Computed values

* Y2RhGe2 (C2/m): r²SCAN mean Bader basin volume V_Bader of Y 16.0 Å^3, mean Bader basin volume V_Bader of Rh 23.0 Å^3, mean Bader basin volume V_Bader of Ge 24.0 Å^3
* PtAu5Zn6 (Immm): r²SCAN mean Bader basin volume V_Bader of Pt 19.8 Å^3, mean Bader basin volume V_Bader of Au 19.7 Å^3, mean Bader basin volume V_Bader of Zn 11.1 Å^3
* Li8CuN3 (C2/m): r²SCAN mean Bader basin volume V_Bader of Li 3.5 Å^3, mean Bader basin volume V_Bader of Cu 22.5 Å^3, mean Bader basin volume V_Bader of N 26.1 Å^3
* NdAgAs2 (Pnma): r²SCAN mean Bader basin volume V_Bader of Nd 19.7 Å^3, mean Bader basin volume V_Bader of Ag 18.1 Å^3, mean Bader basin volume V_Bader of As 24.9 Å^3
* YPt2GeSi (P4/nmm): r²SCAN mean Bader basin volume V_Bader of Y 15.3 Å^3, mean Bader basin volume V_Bader of Pt 23.5 Å^3, mean Bader basin volume V_Bader of Ge 15.4 Å^3, mean Bader basin volume V_Bader of Si 11.1 Å^3
* ordered NaBr0.75Cl0.25 (Pm-3m): r2SCAN+rVV10 mean Bader basin volume V_Bader of Na 9.4 Å^3, mean Bader basin volume V_Bader of Br 40.9 Å^3, mean Bader basin volume V_Bader of Cl 37.2 Å^3
* MgAg6Ga5 (C2/m): r²SCAN mean Bader basin volume V_Bader of Mg 6.2 Å^3, mean Bader basin volume V_Bader of Ag 18.8 Å^3, mean Bader basin volume V_Bader of Ga 17.2 Å^3
* ScNi2Cu (P4/mmm): r²SCAN mean Bader basin volume V_Bader of Sc 9.4 Å^3, mean Bader basin volume V_Bader of Ni 14.0 Å^3, mean Bader basin volume V_Bader of Cu 13.5 Å^3
* Cu2O(PO4) (Pnnm): r²SCAN mean Bader basin volume V_Bader of Cu 9.3 Å^3, mean Bader basin volume V_Bader of P 2.8 Å^3, mean Bader basin volume V_Bader of O 13.9 Å^3
* KHg2ScCl8 (P-1): r2SCAN+rVV10 mean Bader basin volume V_Bader of K 21.4 Å^3, mean Bader basin volume V_Bader of Hg 23.0 Å^3, mean Bader basin volume V_Bader of Sc 9.7 Å^3, mean Bader basin volume V_Bader of Cl 31.0 Å^3
* MoN (P63/mmc): r²SCAN mean Bader basin volume V_Bader of Mo 11.0 Å^3, mean Bader basin volume V_Bader of N 9.0 Å^3
* CoRu4Ir4 (I4/mmm): r²SCAN mean Bader basin volume V_Bader of Co 10.0 Å^3, mean Bader basin volume V_Bader of Ru 12.8 Å^3, mean Bader basin volume V_Bader of Ir 15.2 Å^3
* AgAu7Ga2Sn2 (I4/mmm): r²SCAN mean Bader basin volume V_Bader of Ag 15.4 Å^3, mean Bader basin volume V_Bader of Au 22.4 Å^3, mean Bader basin volume V_Bader of Ga 18.2 Å^3, mean Bader basin volume V_Bader of Sn 23.1 Å^3
* Cs2MgPu2Se6 (C2/m): r2SCAN+rVV10 mean Bader basin volume V_Bader of Cs 38.4 Å^3, mean Bader basin volume V_Bader of Mg 6.5 Å^3, mean Bader basin volume V_Bader of Pu 19.9 Å^3, mean Bader basin volume V_Bader of Se 38.0 Å^3
* Sr(ClO4)2·4H2O (P-1): r2SCAN+rVV10 mean Bader basin volume V_Bader of Sr 16.4 Å^3, mean Bader basin volume V_Bader of H 2.0 Å^3, mean Bader basin volume V_Bader of Cl 5.4 Å^3, mean Bader basin volume V_Bader of O 16.3 Å^3
* K2LuIrO6 (Fm-3m): r²SCAN mean Bader basin volume V_Bader of K 16.6 Å^3, mean Bader basin volume V_Bader of Lu 11.6 Å^3, mean Bader basin volume V_Bader of Ir 9.9 Å^3, mean Bader basin volume V_Bader of O 13.4 Å^3
* La2ScNiRh2Sn3 (Amm2): r²SCAN mean Bader basin volume V_Bader of La 21.1 Å^3, mean Bader basin volume V_Bader of Sc 12.2 Å^3, mean Bader basin volume V_Bader of Ni 16.4 Å^3, mean Bader basin volume V_Bader of Rh 24.6 Å^3, mean Bader basin volume V_Bader of Sn 24.1 Å^3
* C4H14CdCl4N2 (P2_1/c): r2SCAN+rVV10 mean Bader basin volume V_Bader of N 12.7 Å^3, mean Bader basin volume V_Bader of H 4.7 Å^3, mean Bader basin volume V_Bader of Cd 15.9 Å^3, mean Bader basin volume V_Bader of C 8.1 Å^3, mean Bader basin volume V_Bader of Cl 30.7 Å^3
* silica (C2/c): r²SCAN mean Bader basin volume V_Bader of Si 2.7 Å^3, mean Bader basin volume V_Bader of O 18.5 Å^3
* EuHg3 (P6_3/mmc): r²SCAN mean Bader basin volume V_Bader of Eu 20.6 Å^3, mean Bader basin volume V_Bader of Hg 27.8 Å^3
* AuCrGeSe3 (Cmcm): r²SCAN mean Bader basin volume V_Bader of Au 24.1 Å^3, mean Bader basin volume V_Bader of Cr 11.1 Å^3, mean Bader basin volume V_Bader of Ge 16.9 Å^3, mean Bader basin volume V_Bader of Se 25.8 Å^3
* Zr4V3Mn5 (Amm2): r²SCAN mean Bader basin volume V_Bader of Zr 16.1 Å^3, mean Bader basin volume V_Bader of V 15.4 Å^3, mean Bader basin volume V_Bader of Mn 17.5 Å^3
* ScPuO4 (R-3m): r2SCAN+U mean Bader basin volume V_Bader of Sc 8.6 Å^3, mean Bader basin volume V_Bader of Pu 13.8 Å^3, mean Bader basin volume V_Bader of O 11.9 Å^3
* Sr3Au4Sn2 (C2/m): r²SCAN mean Bader basin volume V_Bader of Sr 19.4 Å^3, mean Bader basin volume V_Bader of Au 31.0 Å^3, mean Bader basin volume V_Bader of Sn 27.7 Å^3
* C6H6FeN3O2S (P-1): r2SCAN+rVV10 mean Bader basin volume V_Bader of Fe 10.9 Å^3, mean Bader basin volume V_Bader of C 10.1 Å^3, mean Bader basin volume V_Bader of O 16.2 Å^3, mean Bader basin volume V_Bader of N 13.5 Å^3, mean Bader basin volume V_Bader of H 6.3 Å^3, mean Bader basin volume V_Bader of S 24.2 Å^3
* alpha-cerium trialuminide (P6_3/mmc): r²SCAN mean Bader basin volume V_Bader of Ce 22.8 Å^3, mean Bader basin volume V_Bader of Al 20.7 Å^3
* AgNiIrF6 (P-31c): r2SCAN+U mean Bader basin volume V_Bader of Ag 20.3 Å^3, mean Bader basin volume V_Bader of Ni 9.0 Å^3, mean Bader basin volume V_Bader of Ir 14.5 Å^3, mean Bader basin volume V_Bader of F 13.8 Å^3
* V6NiRh5 (Immm): r²SCAN mean Bader basin volume V_Bader of V 9.9 Å^3, mean Bader basin volume V_Bader of Ni 13.0 Å^3, mean Bader basin volume V_Bader of Rh 17.2 Å^3
* Ba3AlN3 (P6_3/m): r²SCAN mean Bader basin volume V_Bader of Ba 29.4 Å^3, mean Bader basin volume V_Bader of Al 6.3 Å^3, mean Bader basin volume V_Bader of N 22.6 Å^3
* La3Cu3Au (Imm2): r²SCAN mean Bader basin volume V_Bader of La 25.5 Å^3, mean Bader basin volume V_Bader of Cu 21.9 Å^3, mean Bader basin volume V_Bader of Au 27.0 Å^3
* Tl6TaVS8 (P-43m): r2SCAN+rVV10 mean Bader basin volume V_Bader of Tl 28.9 Å^3, mean Bader basin volume V_Bader of Ta 14.4 Å^3, mean Bader basin volume V_Bader of V 9.8 Å^3, mean Bader basin volume V_Bader of S 29.7 Å^3
* Sr2AgIn3Ga4 (P-4m2): r²SCAN mean Bader basin volume V_Bader of Sr 20.7 Å^3, mean Bader basin volume V_Bader of Ag 24.5 Å^3, mean Bader basin volume V_Bader of In 26.9 Å^3, mean Bader basin volume V_Bader of Ga 23.4 Å^3